Calculated properties

crystal; system; functional; remark; zinc-67 quadrupolar coupling C_Q [MHz]
a-InGaZnO4 (low density, 5.24 g/cc); "Zn atom (bonded to 4 O; 3.89 Å from the defect) at interstitial H (charge -1; as a hydroxyl; nearest metals Zn at 2.5 Å, Ga at 2.7 Å, In at 2.9 Å, Ga at 3.3 Å and Ga at 3.6 Å)"; LAK on r2SCAN geometries; "such values missed their lab check; a learned potential made the glass; metals trap two of the electrons, and in HSE06 such forms are almost never as stable as charge +1; includes a lasting rearrangement of the glass"; -20.8